Simulation summary

ωB97X-D3(BJ) run on transition state of the gas-phase protolysis MnCp2 + CH3SH → Mn(CH3S)Cp + CpH, sextet path finished: breaking manganese–carbon bond distance = 2.47 Å, Mayer bond order of the breaking Mn–C bond = 0.67, breaking hydrogen–sulfur bond distance = 1.67 Å, Mayer bond order of the breaking H–S bond = 0.46, Mn-S distance (forming bond) = 2.41 Å, Mayer bond order of the incipient Mn···S bond = 0.66